Simulation summary

| formula | space group | system | method | result |
|---|---|---|---|---|
| tetragonal P1 Pb1 Sb1 Zn2 | P4mm | - | r²SCAN | average volume per atom 25.5 Å^3/atom |
| kesterite-type MgCu$_{2}$SnS$_{4}$ | - | ε = +1.5% along [001], all other strain components zero | PBEsol | average distance from each atom to its closest neighbor 2.337 Å; smallest first-neighbour distance of tin 2.450 Å; distance from tin to the furthest atom in its first coordination sphere 2.450 Å |
| monoclinic As2 S1 Te2 | C2/m | (100)-plane biaxial strain: +1.2% | PET-OMat-S+D3(BJ) (machine-learned potential) | strain-induced change in total energy 1.712 meV atom⁻¹; mean in-plane stress (negative in compression) 0.888 GPa |
| tetragonal Mn2 O6 S1 | P4$_{2}$/mnm | - | PBE+U | magnetic moment 0.00 μB per atom |